DFT results

Al<sub>3</sub>InAs<sub>3</sub>P (Pm)
functional: HSEsol
computed energy band gap: 1.70 eV

AgKC<sub>2</sub> (P4/mmm), -0.75% biaxial strain in the (110) plane
functional: r2SCAN+D3(BJ)-ATM
computed energy band gap: 2.44 eV